Relaxed structures from a DFT study of these cases:
- tricarbonyl(trimethylenemethane)ruthenium adsorbed on a full inhibitor layer of pentanenitrile (bound by BuCN → C5H8N* + ½ H2; 2.8 per nm²) on bare TiN(100)
- the reaction Ru(tmm)(CO)3 → Ru(tmm)(CO)2* + CO* (Ru(tmm)(CO)3 = tricarbonyl(trimethylenemethane)ruthenium) at a full inhibitor layer of pentanenitrile (bound by BuCN → C5H8N* + ½ H2; 2.8 per nm²) on bare TiN(100)
- the reaction [C5H8N]* + Ru(tmm)(CO)3 → [C5H8N]Ru(tmm)(CO)2* + CO (Ru(tmm)(CO)3 = tricarbonyl(trimethylenemethane)ruthenium) at a full inhibitor layer of pentanenitrile (bound by BuCN → C5H8N* + ½ H2; 2.8 per nm²) on bare TiN(100)
- tricarbonyl(trimethylenemethane)ruthenium adsorbed on a full inhibitor layer of pentanenitrile (bound by BuCN → C5H8N* + ½ H2; 2.8 per nm²), less one molecule per cell, on bare TiN(100)
- the reaction [C5H8N]* + Ru(tmm)(CO)3 → [C5H8N]Ru(tmm)(CO)2* + CO (Ru(tmm)(CO)3 = tricarbonyl(trimethylenemethane)ruthenium) at a full inhibitor layer of pentanenitrile (bound by BuCN → C5H8N* + ½ H2; 2.8 per nm²), less one molecule per cell, on bare TiN(100)

They can include metastable forms and reference structures, such as a clean host or a free molecule. Learned potentials proposed many of the starting structures, and made any amorphous part.

A slab (C26H38N84O2RuTi80), relaxed in r2SCAN+rVV10 with the first 80 atoms held:
231
Lattice="13.3585 0 0 0 13.3585 0 0 0 27.5" pbc="T T F"
N 0 0 6
N 6.679 0 6
Ti 4.676 0.668 6
Ti 11.355 0.668 6
N 2.672 1.336 6
N 9.351 1.336 6
Ti 0.668 2.004 6
Ti 7.347 2.004 6
N 5.343 2.672 6
N 12.023 2.672 6
Ti 3.34 3.34 6
Ti 10.019 3.34 6
N 1.336 4.008 6
N 8.015 4.008 6
Ti 6.011 4.676 6
Ti 12.691 4.676 6
N 4.008 5.343 6
N 10.687 5.343 6
Ti 2.004 6.011 6
Ti 8.683 6.011 6
N 0 6.679 6
N 6.679 6.679 6
Ti 4.676 7.347 6
Ti 11.355 7.347 6
N 2.672 8.015 6
N 9.351 8.015 6
Ti 0.668 8.683 6
Ti 7.347 8.683 6
N 5.343 9.351 6
N 12.023 9.351 6
Ti 3.34 10.019 6
Ti 10.019 10.019 6
N 1.336 10.687 6
N 8.015 10.687 6
Ti 6.011 11.355 6
Ti 12.691 11.355 6
N 4.008 12.023 6
N 10.687 12.023 6
Ti 2.004 12.691 6
Ti 8.683 12.691 6
Ti 0 0 8.112
Ti 6.679 0 8.112
N 4.676 0.668 8.112
N 11.355 0.668 8.112
Ti 2.672 1.336 8.112
Ti 9.351 1.336 8.112
N 0.668 2.004 8.112
N 7.347 2.004 8.112
Ti 5.343 2.672 8.112
Ti 12.023 2.672 8.112
N 3.34 3.34 8.112
N 10.019 3.34 8.112
Ti 1.336 4.008 8.112
Ti 8.015 4.008 8.112
N 6.011 4.676 8.112
N 12.691 4.676 8.112
Ti 4.008 5.343 8.112
Ti 10.687 5.343 8.112
N 2.004 6.011 8.112
N 8.683 6.011 8.112
Ti 0 6.679 8.112
Ti 6.679 6.679 8.112
N 4.676 7.347 8.112
N 11.355 7.347 8.112
Ti 2.672 8.015 8.112
Ti 9.351 8.015 8.112
N 0.668 8.683 8.112
N 7.347 8.683 8.112
Ti 5.343 9.351 8.112
Ti 12.023 9.351 8.112
N 3.34 10.019 8.112
N 10.019 10.019 8.112
Ti 1.336 10.687 8.112
Ti 8.015 10.687 8.112
N 6.011 11.355 8.112
N 12.691 11.355 8.112
Ti 4.008 12.023 8.112
Ti 10.687 12.023 8.112
N 2.004 12.691 8.112
N 8.683 12.691 8.112
Ti 4.683 0.688 10.248
Ti 11.373 0.655 10.222
N 9.35 1.328 10.239
Ti 0.688 2.009 10.236
Ti 7.328 1.997 10.214
N 5.339 2.672 10.247
N 12.023 2.666 10.233
Ti 3.333 3.322 10.241
Ti 10.011 3.342 10.218
N 1.339 4.006 10.237
N 8.013 4.008 10.232
Ti 6.004 4.652 10.221
Ti 12.702 4.664 10.218
N 4.008 5.345 10.243
N 10.689 5.348 10.237
Ti 2 5.997 10.23
Ti 8.68 6.021 10.222
N 0.003 6.681 10.231
N 6.679 6.683 10.238
Ti 4.689 7.37 10.226
Ti 11.366 7.361 10.226
N 2.671 8.012 10.242
N 9.349 8.019 10.242
Ti 0.664 8.704 10.222
Ti 7.341 8.717 10.226
Ti 3.336 10.021 10.234
Ti 10.017 10.02 10.232
N 8.019 10.688 10.249
Ti 12.71 11.33 10.234
Ti 6.026 11.351 10.239
N 10.687 12.02 10.245
Ti 8.654 12.678 10.231
N 2.674 1.329 10.267
N 5.34 9.361 10.253
N 12.018 9.35 10.253
N 1.343 10.689 10.254
N 4.006 12.031 10.259
Ti 1.984 12.696 10.258
N 0.001 13.354 10.254
N 6.672 13.357 10.257
Ti 9.354 1.335 12.223
Ti 12.006 2.666 12.216
Ti 8.027 4.019 12.224
Ti 4.011 5.349 12.231
Ti 10.687 5.345 12.226
Ti -0.001 6.673 12.229
Ti 6.681 6.683 12.232
Ti 2.683 8.004 12.241
Ti 9.357 8.009 12.241
Ti 10.682 12.023 12.233
N 4.662 0.668 12.348
N 0.638 1.999 12.321
N 7.376 2.023 12.291
N 3.354 3.362 12.34
Ti 1.319 4.026 12.332
N 6.021 4.688 12.334
N 12.671 4.674 12.34
N 0.677 8.651 12.289
N 7.359 8.662 12.309
N 3.342 10.019 12.346
N 6.006 11.379 12.319
N 12.681 11.358 12.32
Ti 4 12.032 12.251
Ti 13.35 13.346 12.307
N 11.342 0.668 12.362
Ti 2.683 1.35 12.366
Ti 5.353 2.686 12.366
N 10.018 3.338 12.387
N 2.007 6.016 12.37
N 8.684 6.013 12.382
N 4.678 7.338 12.38
N 11.352 7.332 12.368
Ti 5.326 9.345 12.365
Ti 11.997 9.335 12.365
N 10.02 10.017 12.352
Ti 1.345 10.665 12.381
Ti 8.025 10.687 12.38
N 2.004 12.684 12.396
N 8.697 12.696 12.371
Ti 6.692 13.348 12.369
H 0.31 6.632 14.449
N 6.654 0.256 14.565
N 2.548 1.766 14.632
H 7.381 3.957 14.634
N 12.207 9.398 14.56
N 5.523 9.513 14.551
O 13.165 13.193 14.628
C 6.205 1.336 14.725
C 5.675 2.611 14.745
C 1.913 2.774 14.747
C 1.098 3.86 14.73
H 5.014 5.118 14.683
H 7.25 6.338 14.733
H 2.063 8.201 14.703
C 13.303 9.803 14.735
C 6.591 9.989 14.72
C 1.263 10.21 14.739
C 7.891 10.451 14.736
H 0.058 3.529 14.77
H 8.803 8.495 14.81
H 3.273 9.47 14.884
H 11.889 4.914 14.993
H 4.646 2.618 15.105
H 9.912 9.821 15.113
H 7.973 11.479 15.092
H 2.324 5.55 15.248
C 2.276 9.165 15.201
H 1.415 11.189 15.192
C 6.533 3.738 15.31
C 8.901 9.47 15.323
C 0.636 0.023 15.435
C 0.267 6.152 15.441
C 5.722 5.013 15.516
C 1.373 5.104 15.554
C 6.584 6.261 15.606
H 4.49 12.813 15.554
C 12.213 5.665 15.719
H 11.516 6.503 15.667
H 5.988 7.171 15.66
H 3.348 11.436 15.978
H 0.5 6.968 16.127
C 3.682 12.444 16.176
H 7.005 3.457 16.26
H 5.108 4.908 16.417
Ru 2.037 0.621 16.487
H 7.244 6.229 16.477
H 1.474 4.837 16.614
H 3.258 6.971 16.62
H 12.142 5.219 16.714
C 2.301 8.921 16.711
H 4.367 8.322 16.849
C 8.74 9.229 16.822
H 9.593 7.24 16.878
H 7.716 8.894 17.027
H 4.745 1.364 17.082
C 3.384 7.934 17.122
H 10.766 8.53 17.131
H 1.314 8.594 17.055
H 2.487 9.876 17.208
H 8.859 10.185 17.344
C 0.997 1.889 17.411
C 9.743 8.215 17.35
C 3.548 12.965 17.495
C 3.928 0.969 17.673
O 0.351 2.613 18.032
H 1.884 11.639 17.988
H 3.374 7.752 18.198
C 2.315 12.617 18.156
H 9.652 8.078 18.429
H 3.755 1.436 18.635
H 2.11 13.054 19.127

A slab (C20H32N84Ti80), relaxed in r2SCAN+rVV10 with the first 80 atoms held:
216
Lattice="13.3585 0 0 0 13.3585 0 0 0 25" pbc="T T F"
N 0 0 6
N 6.679 0 6
Ti 4.676 0.668 6
Ti 11.355 0.668 6
N 2.672 1.336 6
N 9.351 1.336 6
Ti 0.668 2.004 6
Ti 7.347 2.004 6
N 5.343 2.672 6
N 12.023 2.672 6
Ti 3.34 3.34 6
Ti 10.019 3.34 6
N 1.336 4.008 6
N 8.015 4.008 6
Ti 6.011 4.676 6
Ti 12.691 4.676 6
N 4.008 5.343 6
N 10.687 5.343 6
Ti 2.004 6.011 6
Ti 8.683 6.011 6
N 0 6.679 6
N 6.679 6.679 6
Ti 4.676 7.347 6
Ti 11.355 7.347 6
N 2.672 8.015 6
N 9.351 8.015 6
Ti 0.668 8.683 6
Ti 7.347 8.683 6
N 5.343 9.351 6
N 12.023 9.351 6
Ti 3.34 10.019 6
Ti 10.019 10.019 6
N 1.336 10.687 6
N 8.015 10.687 6
Ti 6.011 11.355 6
Ti 12.691 11.355 6
N 4.008 12.023 6
N 10.687 12.023 6
Ti 2.004 12.691 6
Ti 8.683 12.691 6
Ti 0 0 8.112
Ti 6.679 0 8.112
N 4.676 0.668 8.112
N 11.355 0.668 8.112
Ti 2.672 1.336 8.112
Ti 9.351 1.336 8.112
N 0.668 2.004 8.112
N 7.347 2.004 8.112
Ti 5.343 2.672 8.112
Ti 12.023 2.672 8.112
N 3.34 3.34 8.112
N 10.019 3.34 8.112
Ti 1.336 4.008 8.112
Ti 8.015 4.008 8.112
N 6.011 4.676 8.112
N 12.691 4.676 8.112
Ti 4.008 5.343 8.112
Ti 10.687 5.343 8.112
N 2.004 6.011 8.112
N 8.683 6.011 8.112
Ti 0 6.679 8.112
Ti 6.679 6.679 8.112
N 4.676 7.347 8.112
N 11.355 7.347 8.112
Ti 2.672 8.015 8.112
Ti 9.351 8.015 8.112
N 0.668 8.683 8.112
N 7.347 8.683 8.112
Ti 5.343 9.351 8.112
Ti 12.023 9.351 8.112
N 3.34 10.019 8.112
N 10.019 10.019 8.112
Ti 1.336 10.687 8.112
Ti 8.015 10.687 8.112
N 6.011 11.355 8.112
N 12.691 11.355 8.112
Ti 4.008 12.023 8.112
Ti 10.687 12.023 8.112
N 2.004 12.691 8.112
N 8.683 12.691 8.112
Ti 4.681 0.691 10.242
Ti 11.356 0.662 10.218
N 9.346 1.33 10.239
Ti 0.694 2.027 10.218
Ti 7.33 1.995 10.22
N 5.339 2.671 10.25
N 12.023 2.669 10.232
Ti 3.332 3.321 10.241
Ti 10.012 3.343 10.218
N 1.34 4.009 10.246
N 8.012 4.008 10.234
Ti 6.001 4.65 10.223
Ti 12.703 4.668 10.221
N 4.007 5.343 10.246
N 10.69 5.35 10.239
Ti 1.997 5.99 10.234
Ti 8.68 6.021 10.224
N 0.004 6.682 10.239
N 6.679 6.681 10.239
Ti 4.69 7.368 10.227
Ti 11.368 7.365 10.231
N 2.671 8.01 10.244
N 9.351 8.019 10.244
Ti 0.666 8.704 10.228
Ti 7.342 8.713 10.225
Ti 3.336 10.02 10.232
Ti 10.017 10.02 10.235
N 1.343 10.689 10.246
N 8.019 10.687 10.249
Ti 6.025 11.35 10.238
Ti 12.705 11.32 10.225
N 10.687 12.02 10.244
Ti 2.001 12.691 10.235
Ti 8.655 12.677 10.233
N 0 13.357 10.241
N 2.674 1.329 10.262
N 12.019 9.349 10.255
N 5.34 9.359 10.254
N 4.011 12.028 10.251
N 6.672 13.356 10.259
Ti 13.356 0.003 12.224
Ti 9.354 1.336 12.226
Ti 12.004 2.669 12.216
Ti 8.023 4.017 12.227
Ti 4.009 5.346 12.235
Ti 10.687 5.347 12.229
Ti 0.003 6.673 12.24
Ti 6.682 6.682 12.233
Ti 2.681 8.014 12.239
Ti 9.359 8.01 12.245
Ti 4.004 12.028 12.242
Ti 10.686 12.025 12.232
N 4.658 0.664 12.336
N 0.634 1.994 12.299
N 7.373 2.021 12.302
N 3.35 3.355 12.345
N 6.019 4.684 12.338
N 0.683 8.66 12.31
N 7.359 8.66 12.306
N 3.34 10.02 12.348
N 6.006 11.374 12.318
N 12.684 11.378 12.326
N 11.356 0.668 12.384
Ti 2.678 1.328 12.374
Ti 5.343 2.677 12.376
N 10.017 3.339 12.387
Ti 1.314 4.013 12.37
N 12.673 4.673 12.353
N 2.01 6.013 12.371
N 8.683 6.012 12.385
N 4.676 7.336 12.378
N 11.354 7.334 12.377
Ti 5.324 9.341 12.368
Ti 12.007 9.335 12.369
N 10.023 10.02 12.352
Ti 1.339 10.689 12.373
Ti 8.024 10.686 12.38
N 1.997 12.688 12.367
N 8.696 12.696 12.375
Ti 6.692 13.345 12.375
H 0.695 6.525 14.497
N 5.527 9.487 14.549
N 6.606 0.218 14.569
N 2.472 1.54 14.584
N 12.234 9.436 14.569
C 6.144 1.291 14.738
C 1.88 2.547 14.746
C 1.137 3.718 14.738
H 7.321 3.91 14.669
H 4.965 5.079 14.67
C 13.289 9.94 14.739
C 6.595 9.961 14.718
C 7.897 10.42 14.734
C 1.209 10.466 14.745
C 5.612 2.568 14.754
H 7.174 6.322 14.773
H 8.807 8.462 14.755
H 2.231 8.568 14.808
H 0.079 3.465 14.855
H 4.582 2.566 15.114
H 12.069 5.064 15.089
H 9.918 9.778 15.096
H 3.271 9.953 15.051
H 7.986 11.442 15.107
H 1.257 11.494 15.112
C 6.463 3.695 15.331
C 8.906 9.423 15.295
C 2.291 9.552 15.308
H 2.554 5.224 15.363
C 5.651 4.972 15.522
C 0.588 6.086 15.501
C 1.541 4.896 15.62
C 6.504 6.222 15.642
H 11.892 6.704 15.713
H 5.9 7.128 15.71
C 12.483 5.791 15.793
H 0.934 6.872 16.178
H 6.916 3.416 16.291
H 5.012 4.862 16.405
H 7.158 6.178 16.516
H 1.572 4.596 16.676
H 9.629 7.154 16.749
H 12.356 5.389 16.802
H 3.229 7.396 16.792
C 8.745 9.131 16.785
C 2.221 9.318 16.815
H 4.301 8.769 17.045
H 7.724 8.784 16.977
H 10.776 8.447 17.091
H 1.231 8.93 17.081
C 9.755 8.104 17.276
C 3.315 8.368 17.288
H 8.86 10.069 17.34
H 2.317 10.282 17.325
H 9.649 7.909 18.345
H 3.267 8.199 18.365
